Calculated properties

* orthorhombic NbMo (Cmmm): LDA near-Fermi-level density of states (DOS, window half-width ≈ 0.2 eV) 0.604 states/eV per atom, mean magnitude of the group velocity on the Fermi surface 7.979 10⁵ m/s
* Sn2SiGeSe2S6, sheet: LDA calculated E_gap 0.45 eV
* Ti5C2N3 (C2/m), B substituting for N (site 1 of 2), 11.1% B: PBE near-Fermi-level density of states (DOS, window half-width ≈ 0.4 eV) 0.318 states/eV per atom
* trigonal Si2CGe (P3m1), neutral Si-on-C antisite defect (site 1 of 3), supercell size: 36 atoms, reference: pure elements: PBE defect formation energy -0.56 eV
* orthorhombic TiGeSi (F222), (110) surface plane, t_film = 4.3 Å: LDA calculated E_gap 0.00 eV
* V2AlC MAX phase (P63/mmc): PBE near-Fermi-level density of states (DOS, window half-width ≈ 0.4 eV) 0.555 states/eV per atom
* CsKBr2 (R-3m), (11-20) surface, 5.0 Å film: PBE conduction band minimum below the vacuum level 1.58 eV
* monoclinic PbCd2Zn3Se6 (Cm), neutral vacancy on the Cd sublattice (site 2 of 2), supercell size: 36 atoms, reference: pure elements: MACE-MPA-0+D3(BJ) (machine-learned potential) defect formation energy 1.71 eV
* monoclinic Hf2Al3NbC6 (C2): r²SCAN near-Fermi-level density of states (DOS, window half-width ≈ 0.4 eV) 0.387 states/eV per atom
* tetragonal HfNi2Si2 (I4/mmm), (100) surface plane, t_film = 5.6 Å: PBEsol surface energy γ 2.50 J m⁻²
* 3R-NbSe2 (R3m), ultrathin sheet, 4L: PBE+D3(BJ) cleavage energy E_cl 0.62 J m⁻²
* rhombohedral ordered Na0.5Li0.5Ta0.5Nb0.5S3 (R3): PBE atomic volume 20.8 Å³/atom